Calculated properties

Ta3N5 in Cmcm, Ge on Ta's site, on the 8f site with 6 N neighbours at a mean 2.09 Å | DD-RSH-CAM (remark: this method missed its lab check) | ε(3+/2+) − Ev: 0.99 eV | Ec − ε(3+/2+): 1.31 eV
monoclinic HfO2 in P21/c, interstitial N, net spin 0 μB at charge +1 and 1 μB at charge 0, in a metastable form at charge +1 | hybrid DFT (HSE06) | ε(+/0) − Ev: 2.42 eV | Ec − ε(+/0): 3.30 eV
GaP, Au_{Ga}, net spin 1 μB at charge -1 and 0 μB at charge -2 | DD-r2SCAN | ε(−/2−) − Ev: 1.07 eV | Ec − ε(−/2−): 1.28 eV
α-GeTe in R3m, B on Te's site | DD-RSH-CAM + a hydrogenic model with r2SCAN's band mass (remark: spin-orbit coupling matters here, and is left out; this method missed its lab check) | ε(0/−) − Ev: 0.00 eV | Ec − ε(0/−): 0.55 eV | ε(−/2−) − Ev: 0.00 eV | Ec − ε(−/2−): 0.55 eV | ε(2−/3−) − Ev: 0.00 eV | Ec − ε(2−/3−): 0.55 eV
isolated fluorine adatom on an unsupported 2H-MoTe2 monolayer | r2SCAN+rVV10 with spin–orbit coupling (remark: such values missed their lab check) | ε(+/0) − Ev: 0.15 eV | Ec − ε(+/0): 0.89 eV | charge-state transition energy E(+1/0) on the absolute vacuum scale: -4.79 eV | ε(0/−) − Ev: 0.37 eV | Ec − ε(0/−): 0.67 eV | charge-state transition energy E(0/-1) on the absolute vacuum scale: -4.58 eV
orthorhombic Si2ON2 in Cmc2_1, Cl_{i} | G0W0 from r2SCAN + r2SCAN relaxation energies (remark: a lower state may be missing; the host's gap may be too narrow; not converged with the cell's size; not checked against measurements) | ε(+/0) − Ev: 1.93 eV | ε(0/−) − Ev: 2.27 eV
InP, Au_{i} | DD-RSH-CAM + a hydrogenic model with r2SCAN's band mass (remark: a lower state may be missing; spin-orbit coupling matters here, and is left out; less sure for a partly filled d or f shell; this method missed its lab check) | ε(+/0) − Ev: 1.45 eV | Ec − ε(+/0): 0.00 eV
MgO, Vac_{O}–N_{O} center, in its lowest form at each charge | DFT (r2SCAN) (remark: not checked against measurements) | ε(+/0) − Ev: 2.38 eV | pressure coefficient of the (+1/0) transition level relative to the valence band maximum: -11 meV/GPa | pressure derivative of the (+1/0) level depth below the conduction-band minimum: 73 meV/GPa
zinc-blende SiGe in F-43m, interstitial Si, an ordered alloy, in its lowest form at each charge | DFT (r2SCAN) (remark: not checked against measurements) | ε(2+/0) − Ev: 0.22 eV | pressure coefficient of the (+2/0) transition level relative to the valence band maximum: -4 meV/GPa | pressure derivative of the (+2/0) level depth below the conduction-band minimum: -14 meV/GPa
bixbyite In2O3, Ag_{In}, on the 24d site with 6 O neighbours at a mean 2.19 Å | G0W0 from r2SCAN + r2SCAN relaxation energies (remark: less sure for a partly filled d or f shell; the host's gap may be too narrow; not converged with the cell's size; not checked against measurements) | ε(+/0) − Ev: 1.01 eV | ε(0/−) − Ev: 2.08 eV
beta-Si3N4 in P6_3/m, O_{N}–B_{Si} center, in its lowest form at each charge | DD-r2SCAN (remark: the pair may not be bound; its two charges lie on unlike sites or axes; not checked against measurements) | ε(0/2−) − Ev: 5.80 eV | pressure coefficient of the (0/-2) transition level relative to the valence band maximum: -1 meV/GPa | pressure derivative of the (0/-2) level depth below the conduction-band minimum: 15 meV/GPa
ZnO, Pt_{Zn} | DD-RSH-CAM (remark: spin-orbit coupling matters here, and is left out; less sure for a partly filled d or f shell; the host's gap may be too wide) | ε(0/−) − Ev: 3.51 eV | Ec − ε(0/−): 0.43 eV
interstitial oxygen in amorphous indium gallium zinc oxide (In:Ga:Zn = 1:3:6), at a site where it rests at charge 0 as a peroxide ion, with O bonded to Ga at 2.25 Å, In at 2.27 Å, and O bonded to Ga at 1.92 Å, Zn at 2.03 Å, Zn at 2.27 Å | DFT (r2SCAN) (remark: a learned potential made the glass; not checked against measurements, and a related check on crystals missed; one site in one model) | ε(0/2−) − Ev: 0.76 eV
rutile TiO2, Cl_{O} | DD-RSH-CAM (remark: this method missed its lab check) | ε(+/0) − Ev: 3.40 eV | Ec − ε(+/0): 0.67 eV
Si, Mn_{i}, net spin 4 μB at charge +1 and 3 μB at charge 0 | DFT (r2SCAN) (remark: this method missed its lab check) | ε(+/0) − Ev: 0.47 eV | Ec − ε(+/0): 0.31 eV; vs observed: Si (Fd-3m): defect level above the valence band 0.75 eV (for Mn, donor (0/+), interstitial), defect level below the conduction band 0.43 eV (for Mn, donor, interstitial Mn)
CuAu-ordered GaAlAs2 in P-4m2, C on As's site, an ordered alloy | r2SCAN with HSE06 band edges + a hydrogenic model with r2SCAN's band mass (remark: this method missed its lab check) | ε(0/−) − Ev: 0.04 eV | Ec − ε(0/−): 1.81 eV
corundum (Al2O3), Fe_{i} | DD-RSH-CAM (remark: a lower state may be missing; less sure for a partly filled d or f shell; a charge may not be stable; an unsure finite-size correction; the carriers may be the host's own; the host's gap may be too wide; this method missed its lab check) | ε(5+/3+) − Ev: 0.01 eV | Ec − ε(5+/3+): 9.97 eV
GaAs, K_{Ga} | G0W0 from r2SCAN + r2SCAN relaxation energies (remark: not converged with the cell's size; spin-orbit coupling matters here, and is left out; not checked against measurements) | ε(0/−) − Ev: 0.60 eV
Mo-site Mn paired with a neighbouring Se vacancy in free-standing ML 2H-MoSe2 | r2SCAN+rVV10 with spin–orbit coupling (remark: such values missed their lab check) | ε(+/0) − Ev: 0.01 eV | Ec − ε(+/0): 1.45 eV | charge-state transition energy E(+1/0) on the absolute vacuum scale: -5.47 eV | ε(0/−) − Ev: 1.01 eV | Ec − ε(0/−): 0.45 eV | charge-state transition energy E(0/-1) on the absolute vacuum scale: -4.47 eV
chlorine adatom on a single layer of InSe in vacuum, with no substrate | r2SCAN+rVV10 with spin–orbit coupling (remark: the same atoms are lower as another defect; such values missed their lab check) | ε(0/−) − Ev: 1.29 eV | Ec − ε(0/−): 0.75 eV | charge-state transition energy E(0/-1) on the absolute vacuum scale: -4.95 eV
4H-SiC in P6_3mc, O_{i}–B_{C} center, in its lowest form at each charge | DD-r2SCAN (remark: not checked against measurements) | ε(2+/+) − Ev: 0.17 eV | pressure coefficient of the (+2/+1) transition level relative to the valence band maximum: 3 meV/GPa | pressure derivative of the (+2/+1) level depth below the conduction-band minimum: 0 meV/GPa
N occupying the oxygen site in amorphous 1:4:1 In-Ga-Zn oxide, at an O site originally bonded to Ga at 1.82 Å, Ga at 1.83 Å, Zn at 2.02 Å | hybrid DFT (HSE06) (remark: a learned potential made the glass; not checked against measurements, and a related check on crystals missed; one site in one model; includes a lasting rearrangement of the glass) | ε(+/−) − Ev: 2.08 eV
interstitial O in amorphous In-Ga-Zn oxide (In:Ga:Zn = 1:1:2), at a site where it rests at charge 0 as a peroxide ion, with O bonded to Ga at 1.89 Å, Ga at 1.97 Å, and O bonded to Zn at 2.10 Å, In at 2.14 Å | DFT (r2SCAN) (remark: a learned potential made the glass; not checked against measurements, and a related check on crystals missed; one site in one model; includes a lasting rearrangement of the glass) | ε(0/2−) − Ev: 0.48 eV
2V_Se (adjacent, same sublayer) in free-standing monolayer 1T-SnSe2 | dielectric-dependent range-separated hybrid r2SCAN (remark: a shallow level, mostly set by the cell's size; depends on the cell's size; such values missed their lab check) | ε(2+/+) − Ev: 1.13 eV | Ec − ε(2+/+): 1.23 eV | charge-state transition energy E(+2/+1) on the absolute vacuum scale: -5.92 eV